With DFT-r2SCAN, we obtain for Y2Ti3O9 (space group P212121) a formation enthalpy of -3.54 eV per atom. Calculations on CuTiNbO5 (space group P21) with DFT-HSE06 yield a formation enthalpy of -2.49 eV per atom. With r2SCANh, we obtain for HgTi2O5 (space group P-1) a formation enthalpy of -2.56 eV per atom. With rev-vdW-DF2, we obtain for Ge3As2Te3 (space group R3m) a formation enthalpy of -0.04 eV per atom.